First-principles data

Sn4Ge7Pb (P3m1) | GGA-PBEsol | elastic constant C33: 109.5 GPa | elastic constant C44: 23.75 GPa | Poisson's ratio (Hill average): 0.281 | longitudinal speed of sound in a polycrystal: 3.832 km/s | transverse speed of sound in a polycrystal: 2.114 km/s | elastic Debye temperature: 230.8 K
Al2NP (P3m1, no. 156), -0.8% equibiaxial strain in (11-20) | GGA-PBEsol (remark: without LO-TO splitting) | top optical phonon: 654 cm-1
LaAgZnAl2 (Imm2, no. 44) | GGA-PBEsol | volume: 20.2 Å³/atom
In3Ga2P4Sb (R3m, no. 160), -0.8% equibiaxial strain in (0001) | r²SCAN | volume: 24.9 Å³/atom
B2PAs (P-4m2, no. 115), pressurized to 16 GPa | GGA-PBEsol | volume: 11.5 Å³/atom
BaNiRhP2 (I-4m2) | MACE-MPA-0 (machine-learned potential) | bulk modulus: 68 GPa
Ca4Cu4SbAs3 (I4mm, no. 107) | GGA-PBEsol | density of states within about 0.4 eV of the Fermi level: 0.137 states/eV per atom | shear modulus (Hill average): 39.74 GPa | Young's modulus (Hill average): 99.26 GPa | highest zone-centre vibration of the computed cell: 228.9 cm⁻¹ | energy of mixing from CaCuAs and CaCuSb in the P4/nmm structure: 10.67 meV/atom | Poisson's ratio (Hill average): 0.249
LaAu4ZnIn (I-4m2, no. 119) | GAM | volume: 21.7 Å³/atom
HfSn2Se6 (P-3m1, no. 164) | vdW-DF3-opt2 (remark: without LO-TO splitting) | top optical phonon: 252 cm-1
TiRhAl5 (P4/mmm, no. 123) | PET-OMat-S (machine-learned potential) | energy of formation: -0.56 eV/atom
BeZn3Se4 (P-4m2, no. 115) | r²SCAN+D3(BJ) | energy of formation: -0.83 eV/atom
In6BiPt3 (Cm, no. 8) | HSE | volume: 24.1 Å³/atom